Calculated properties

## amorphous In-Ga-Zn oxide (In:Ga:Zn = 1:3:2), O atom (bonded to 1 In, 1 Ga and 1 Zn at 1.86 to 2.12 Å), defect-free, quenched sample 4
r²SCAN with semicore states results
remark: such values missed their lab check; a learned potential made the glass; the sign means little, as η is near 1
C_Q(¹⁷O): 5.84 MHz

## the gas-phase dissociation In(MeCp)Me2⁺ → In(MeCp)Me⁺ + CH3
ωB97M-V//ωB97X-D3(BJ) results
remark: not checked against measurements
energy of dissociation at 0 K: 1.10 eV